First-principles data

Within r2SCAN+U, CoMnO8P2 (space group P21/m, no. 11) (at 600 K) is found to have a frequency below which heat is carried (50%) of 69 cm-1 and a frequency below which heat is carried (90%) of 205 cm-1.
pseudocubic CdIn2Se4 (at 600 K) was studied in r2SCAN+rVV10, where its frequency below which heat is carried (50%) equals 33 cm-1 and its frequency below which heat is carried (90%) equals 67 cm-1.
L10 IrMn (space group P4/mmm, no. 123) (at 300 K) was studied in DFT (r2SCAN), where its frequency below which heat is carried (50%) equals 82 cm-1 and its frequency below which heat is carried (90%) equals 154 cm-1.
Bi2MgNa2Sr (space group Pmc21, no. 26) (at 300 K) was studied in r2SCAN+rVV10, where its frequency below which heat is carried (50%) equals 26 cm-1 and its frequency below which heat is carried (90%) equals 72 cm-1.
Within r2SCAN+U, BaLi2MnO8V2 (space group P-3, no. 147) (at 600 K) is found to have a frequency below which heat is carried (50%) of 56 cm-1 and a frequency below which heat is carried (90%) of 328 cm-1.
AsCu2Ge2P3 (space group C2, no. 5) (at 600 K) was studied in DFT (r2SCAN), where its frequency below which heat is carried (50%) equals 47 cm-1 and its frequency below which heat is carried (90%) equals 106 cm-1.
fairfieldite (Ca2Mn(PO4)2·2H2O) (at 600 K) was studied in r2SCAN+U, where its frequency below which heat is carried (50%) equals 76 cm-1 and its frequency below which heat is carried (90%) equals 236 cm-1.
Ba3Si2As4 (space group C2/c) (at 300 K) was studied in r2SCAN+rVV10, where its frequency below which heat is carried (50%) equals 33 cm-1 and its frequency below which heat is carried (90%) equals 95 cm-1.